First-principles data

reaction ScCl3* + H* → ScCl2* + HCl* on Al/Sc-terminated Al3Sc(111) precovered with 10.3 H per nm², 1.16 nm² cell / harmonic transition-state theory on optB88-vdW//rev-vdW-DF2 (remark: the same calculation in rev-vdW-DF2 missed its lab check on clean surfaces' barriers; the barrier may be far too high, as the path may not begin at the reactant's lowest pose; the layer rearranges into a higher form than its reference, and a lower one may exist; the saddle is mainly another motion than the bond's breaking; may be too fast, as any rise to the separated fragments isn't counted) / log10(k_f/s⁻¹) at 200 °C, per site at unit coverages -13.7 / log10(k_f/s⁻¹) at 300 °C, per site at unit coverages -8.6 / log10(k_f/s⁻¹) at 400 °C, per site at unit coverages -5.1
elementary step *SiClN(C(CH3)(NCH(CH3)2))(CH(CH3)2) → *SiCl + *iPr-amd on the Si termination of NiSi2(111), iPr-amd: N,N'-diisopropylacetamidinate / harmonic transition-state theory on r2SCAN+rVV10//rev-vdW-DF2 (remark: the same calculation in rev-vdW-DF2 missed its lab check on barriers; the barrier may be too low, as DFT didn't follow the whole path) / base-10 logarithm of the forward reaction rate constant in s⁻¹ at 200 °C 4.5 / base-10 logarithm of the forward reaction rate constant in s⁻¹ at 300 °C 6.0 / base-10 logarithm of the forward reaction rate constant in s⁻¹ at 400 °C 7.1 / lg(k_rev/s⁻¹) at 300 °C, site-normalised, unit coverages 5.8